Calculated properties

When strontium zincate (space group Pnma, #62) is calculated with PBEsol+D3(BJ) (remark: doubtful: this method may have relaxed the cell to another structure than the given one), the formation energy is -2.5 eV per atom.
When MgNbNi₂ (space group P4/mmm, #123) is calculated with DFT (LDA), the volume is 13 Å³ per atom.
When CuLaMgP₂ (space group P3m1, #156) ((112̄0)-plane biaxial strain: -2.4%) is calculated with r2SCANh+SOC, the computed band gap is 1.2 eV.
We ran r2SCAN+D3(BJ) on BaTe₃Zr (space group Cmmm, #65) and found that its density of states within about 0.2 eV of the Fermi level is 0.078 states/eV per atom.
When F₄MgRbTl (space group I4mm, #107) ((001)-plane biaxial strain: +2.4%) is calculated with DFT-PBEsol (remark: without LO-TO splitting), the highest zone-center phonon frequency is 452 cm⁻¹.
When Se₆Si₂Ti (space group P3̄1m, #162) is calculated with vdW-DF2, the lowest optical phonon at the zone centre (negative if imaginary) is -25.29 cm⁻¹.
We ran HSE12s on TaN2F4 (space group P-1) and found that its density of states within about 0.2 eV of the Fermi level is 0.684 states/eV per atom.
We ran MACE-MPA-0 (machine-learned potential) on In₂N₄ScY (space group P4mm, #99) and found that its formation energy is -0.7 eV per atom.
When AgAl₃Zr₄ (space group I4/mmm, #139) is calculated with DFT-r2SCAN, the density of states within about 0.2 eV of the Fermi level is 0.788 states/eV per atom.
When In4SbP3 (space group Cm) is calculated with SevenNet-0 (machine-learned potential), the lowest optical phonon at the zone centre (negative if imaginary) is 46.53 cm⁻¹.
We ran MGGAC on AlGaO₂S₂Zn (space group C2, #5) (+2% (001) biaxial strain, out-of-plane dimension fixed) and found that its computed smallest direct gap is 2.472 eV.
When NiSiTa (space group F4̄3m, #216) ((001)-plane biaxial strain: +2%) is calculated with DFT-r2SCAN, the density of states within about 0.2 eV of the Fermi level is 0.705 states/eV per atom, the mean Fermi velocity is 3.895 10⁵ m/s, the Drude plasma energy (mean over directions) is 4.634 eV, the Drude plasma energy (in the basal plane) is 4.590 eV, the Drude plasma energy (along c) is 4.723 eV and the resistivity times mean free path, ρλ (mean over directions) is 9.656 10⁻¹⁶ Ω m².